First-principles data

| Formula | Space group | System | Theory | Remark | Result |
|---|---|---|---|---|---|
| CoFe7N2 | P4/mmm | - | GGA-PBE | - | N(E) within ~0.4 eV of EF 1.025 states/eV per atom; spin polarisation of the electronic states near the Fermi level -49.10 %; largest local magnetic moment (spin contribution) 2.976 Bohr magnetons |
| MoCoAl10 | R-3 | - | LDA (VWN) | - | N(E) within ~0.4 eV of EF 0.490 states/eV per atom |
| Fe2Pt3Co3 | P-4m2, #115 | neutral V(Co) (next to 4 Co, 4 Fe and 4 Pt), cell size N_atoms = 32 | GGA-PBE | - | N(E) within ~0.4 eV of EF 0.952 states/eV per atom; spin polarisation of the electronic states near the Fermi level -49.54 %; total magnetic moment per cell 47.22 Bohr magnetons; largest local magnetic moment (spin contribution) 3.006 Bohr magnetons |
| ordered W1.5Mo0.5CrN3 | R3, #146 | - | GGA-PBE | - | N(E) within ~0.4 eV of EF 0.616 states/eV per atom |
| ordered Ta0.25Nb0.75As0.25P0.75 | Pmm2, #25 | S(P) (next to 6 Nb), 8.33% S doping | GGA-PBE | doubtful: the average over energy may be far from the value at the Fermi level itself, and can even change the other way | N(E) within ~0.4 eV of EF 0.260 states/eV per atom |
| ordered In0.5Ga0.5P | R-3m, #166 | - | GGA-PBEsol | - | N(E) within ~0.4 eV of EF 0.464 states/eV per atom |
| Pt3S2Se4 | P-3m1, #164 | neutral Se(Pt) (next to 3 S and 3 Se), cell size N_atoms = 36 | optB88-vdW | doubtful: the average over energy may be far from the value at the Fermi level itself, and can even change the other way | N(E) within ~0.4 eV of EF 0.223 states/eV per atom |
| B2 IrAl | Pm-3m, #221 | neutral Al(Ir), cell size N_atoms = 32 | GGA-PBEsol | doubtful | N(E) within ~0.4 eV of EF 0.253 states/eV per atom |